{"formula": "HfSiO4", "sg": "I41/amd", "case": "Al on Si's site next to N on O's site, charge +1, spin 1/2, about C1 symmetry, nucleus: O with 1 Si at 1.63 Å and 2 Hf at 2.16 to 2.29 Å, 2.65 Å from the atom with the most spin", "xc": "HSE", "remark": "this charge is never the stable one", "isotropic ¹⁷O hyperfine coupling a [MHz]": -4.12, "axial ¹⁷O hyperfine coupling b (A∥ = a + 2b) [MHz]": -2.55, "quadrupole coupling eQVzz/h of ¹⁷O [MHz]": 3.24, "field-gradient asymmetry η": 0.81, "net spin on the atom (in its Voronoi cell) [electrons]": 0.014, "net s spin on the atom (in its PAW sphere) [electrons]": 0.001}
{"formula": "α-quartz silicon(IV) oxide", "sg": "P3₂21", "case": "(B_Si–Liᵢ) defect complex, charge -1, spin 1/2, about C1 symmetry, nucleus: O with 2 Si at 1.60 to 1.66 Å, 1.66 Å from the atom with the most spin", "xc": "HSE", "remark": "this charge is never the stable one", "isotropic ¹⁷O hyperfine coupling a [MHz]": -16.7, "axial ¹⁷O hyperfine coupling b (A∥ = a + 2b) [MHz]": -2.00, "quadrupole coupling eQVzz/h of ¹⁷O [MHz]": -5.50, "field-gradient asymmetry η": 0.35, "net spin on the atom (in its Voronoi cell) [electrons]": 0.015, "net s spin on the atom (in its PAW sphere) [electrons]": 0.002}
{"formula": "HfZrO4", "sg": "Pc", "case": "Co on Hf's site, polar orthorhombic phase, Hf and Zr in alternate (001) planes, charge -3, spin 1, about C1 symmetry, nucleus: O with 2 Zr at 1.97 to 2.04 Å, 1 Co at 2.02 Å and 1 Hf at 2.88 Å, 2.02 Å from the atom with the most spin", "xc": "r²SCAN on HSE06 geometries", "remark": "in a test radical the isotropic part was over 25% off the all-electron value", "isotropic ¹⁷O hyperfine coupling a [MHz]": -11.8, "axial ¹⁷O hyperfine coupling b (A∥ = a + 2b) [MHz]": -2.46}
{"formula": "anatase titanium(IV) oxide", "sg": "I4₁/amd", "case": "point defect Ni_Ti, charge -2, spin 1, about D2d symmetry, nucleus: O with 2 Ti at 1.86 to 1.87 Å and 1 Ni at 2.09 Å, 2.09 Å from the atom with the most spin, mean of 2 alike", "xc": "HSE", "isotropic ¹⁷O hyperfine coupling a [MHz]": -18.0, "axial ¹⁷O hyperfine coupling b (A∥ = a + 2b) [MHz]": -4.48, "quadrupole coupling eQVzz/h of ¹⁷O [MHz]": 1.56, "field-gradient asymmetry η": 0.16, "net spin on the atom (in its Voronoi cell) [electrons]": 0.043, "net s spin on the atom (in its PAW sphere) [electrons]": 0.004}